compound	space group	theory	mean Bader basin volume (Sc) [Å³]	mean Bader basin volume (Ga) [Å³]	mean Bader basin volume (Si) [Å³]
GaSc$_2$Si	No. 38	r2SCAN meta-GGA	12.2	24.9	26.7